molybdenum diselenide (MoSe2), nanosheet, -0.5% equibiaxial in-plane strain
functional: MACE-MPA-0+D3(BJ) (machine-learned potential)
lowest optical phonon at the zone centre (negative if imaginary): 155.4 cm⁻¹

SiSn (Fm-3m), +1.5% biaxial strain in the (001) plane, other dimensions held
functional: PBE
lowest optical phonon at the zone centre (negative if imaginary): 157.0 cm⁻¹

corderoite (Hg3S2Cl2), P = 1 GPa
functional: PET-OMAD-S (machine-learned potential)
lowest optical phonon at the zone centre (negative if imaginary): 26.07 cm⁻¹

MgGaAlSe4 (I-4)
functional: PBEsol
lowest optical phonon at the zone centre (negative if imaginary): 76.85 cm⁻¹
mean electronic relative permittivity: 6.220
long-wavelength refractive index (mean over directions): 2.494
birefringence (extraordinary less ordinary index): 0.060